Computed values

* SrBON [P21/c]: r²SCAN convex hull distance ΔE_hull 0.0 meV per atom, E_coh 6.08 eV per atom, theoretical density 4.17 g/cc
* InBiBa2Te5 [Cmc21]: r2SCAN+rVV10 convex hull distance ΔE_hull 0.0 meV per atom, E_coh 3.64 eV per atom, theoretical density 6.20 g/cc, SOC-corrected formation energy -1.146 eV per atom
* Cu2BaSiS4 [I222]: r²SCAN convex hull distance ΔE_hull 39 meV per atom, E_coh 4.35 eV per atom, theoretical density 3.91 g/cc
* NaLa(CO3)2 [Pmc21]: r²SCAN convex hull distance ΔE_hull 0.0 meV per atom, E_coh 6.04 eV per atom, theoretical density 3.91 g/cc
* PdZnTeO6 [P-31c]: r²SCAN convex hull distance ΔE_hull 0.0 meV per atom, E_coh 3.76 eV per atom, theoretical density 6.54 g/cc, SOC-corrected formation energy -0.990 eV per atom
* Mg7SiN6 [Ibam]: r²SCAN convex hull distance ΔE_hull 83 meV per atom, E_coh 4.21 eV per atom, theoretical density 2.96 g/cc
* Al2NiCl8 [C2/c]: r2SCAN+U+rVV10 convex hull distance ΔE_hull 33 meV per atom, theoretical density 2.45 g/cc
* RbMgCl3 [P63/mmc]: r2SCAN+rVV10 convex hull distance ΔE_hull 0.0 meV per atom, E_coh 3.62 eV per atom, theoretical density 2.84 g/cc; vs observed: RbMgCl3 (6H, P63/mmc): density 2.77 g/cm³ (single crystal)